Simulation summary

| Compound | Space group | System | Theory | G0W0 ionization potential [eV] | Electron affinity χ of the lowest-energy surface from G_0W_0 [eV] |
|---|---|---|---|---|---|
| CaPb<sub>2</sub>O<sub>2</sub>Br<sub>2</sub> | Pnma, no. 62 | (101) slab | band alignment in G0W0 (on r2SCAN's bands) | 7.80 | 3.32 |
| Mg2HgCdSe4 | I-4 | (110) surface | band alignment in G0W0 (on r2SCAN's bands) | 7.14 | 4.64 |